α-cristobalite SiO2(101) with 4.9 single silanols per nm², reaction O-Si(SiCl3)Cl2* + H2O2 → O-Si(SiCl3)Cl(OOH)* + HCl (co-reactant's ligand exchange; following O-H* + Si2Cl6 → O-Si(SiCl3)Cl2* + HCl; the grafted Si is bonded to one O of the surface; SiCl3 = trichlorosilyl), 1.63 nm² cell / HSE06-D3(BJ)//r2SCAN+rVV10 with a ωB97M-V cluster correction (remark: not checked against measurements) / adsorption energy E_ads of the reactant (negative = exothermic) -0.61 eV / reaction energy from separated reactants to separated products -0.05 eV / ΔE (separated reactants → adsorbed products, before desorption) -0.39 eV / desorption energy of the gaseous byproduct 0.34 eV